NaTi2Cl6 (P-31m) | SevenNet-0 (machine-learned potential) | bulk modulus 17 GPa
monoclinic C<sub>6</sub>H<sub>4</sub>BCl<sub>3</sub>N<sub>2</sub>Se (C2/m, #12) | rVV10 | conduction-band effective mass 2.62 m_0